First-principles data

Task: estimate the rVV10 result for C14H12N2S4 in P-1 (4 GPa) (remark: without LO-TO splitting).
Answer: highest Γ-point phonon frequency 3170 cm^-1

Task: estimate the DFT (PBEsol) result for WPt6Sn in P4/mmm (remark: without LO-TO splitting).
Answer: highest Γ-point phonon frequency 181 cm^-1

Task: estimate the DFT (PBEsol) result for Rb4CsI5 in Immm (remark: without LO-TO splitting).
Answer: highest Γ-point phonon frequency 85 cm^-1

Q: What does PET-MAD-S 1.6 (machine-learned potential) give for RaCaScNbO6 in F-43m (remark: without LO-TO splitting)?
A: The highest Γ-point phonon frequency is 779 cm^-1.

Task: estimate the DFT-LDA result for IrTeBr in P3m1 (remark: without LO-TO splitting).
Answer: highest Γ-point phonon frequency 227 cm^-1

Task: estimate the GFN1-xTB (tight binding) result for Ti4AlN4 in I4/m (remark: without LO-TO splitting).
Answer: highest Γ-point phonon frequency 467 cm^-1

Q: What does EAM (force field) give for W2Ta3Ni in P4/mmm (remark: without LO-TO splitting)?
A: The highest Γ-point phonon frequency is 205 cm^-1.

Q: What does PET-OMAD-S (machine-learned potential) give for In3AlP3Bi in Pm (remark: without LO-TO splitting)?
A: The highest Γ-point phonon frequency is 379 cm^-1.